Calculated properties

Calculations on NbW2MoS8 (space group P3m1, #156) ([1-100] axis strained uniaxially by +2.4%) with GFN1-xTB (tight binding) (remark: doubtful: it relaxed to a cell whose proportions differ from the given one's by over 8%) yield a mean density of states in a window of roughly ±0.4 eV centred on EF of 0.264 states/eV per atom, an E(ε) − E(0) of 4.576 meV per atom and a tension-positive uniaxial stress of 3.475 GPa.